Calculated properties

Task: estimate the RPBE//rev-vdW-DF2 result for breakdown of CCHCHC(CC)CC already adsorbed on ruthenium (10$\bar{1}$1) into CCHCHCCC* and C2* (remark: not checked against measurements).
Answer: ΔE$_{r}$ (each adsorbed species calculated separately) -0.38 eV

Task: estimate the r²SCAN+rVV10//rev-vdW-DF2 result for the reaction Mo(CH2CHCH2)4* + H* → Mo(CH2CHCH2)3* + CH3CHCH2* on Mo(110) (remark: this method puts whole depositions too far uphill).
Answer: ΔE$_{r}$ (each adsorbed species calculated separately) -3.83 eV